Calculated properties

According to PBE, a film of TiN 10 nm thick with yttrium and oxygen co-segregated at its Σ5(310) grain boundaries has an energy of solution of a Cu atom of -0.678 eV, an activation energy for copper migration of 1.55 eV and an excess energy per unit grain boundary area of 0.848 J/m^2.